At the DFT (r2SCAN) level, the lanthanum indium oxide La<sub>2</sub>InO<sub>2</sub> (space group I4/mmm) shows a formation energy of -2.66 eV/atom.
According to DFT (r2SCAN), the bismuth copper scandium sulfide Bi<sub>2</sub>CuScS<sub>5</sub> (space group Cmc2<sub>1</sub>) has a formation energy of -0.88 eV/atom.